formula, system, functional, remark, shortest bond from adsorbate Al to surface Rh [Å], shortest bond from adsorbate Al to surface Al [Å], shortest bond from adsorbate C to surface Al [Å], longest Al-C bond length within the adsorbate [Å], longest C-H bond length within the adsorbate [Å]
Al(CH3)2 adsorbate on the RhAl(110) slab with mixed Al–Rh termination and a pre-existing C adlayer of 8.9 atoms/nm², surface cell area 1.01 nm², rev-vdW-DF2, the surface itself rearranges; the layer rearranges into a lower form than its reference; the layer has a lower arrangement that the search missed; may include a further rebuilding of the surface; the layer is metastable, 2.59, 2.86, 2.06, 2.30, 1.11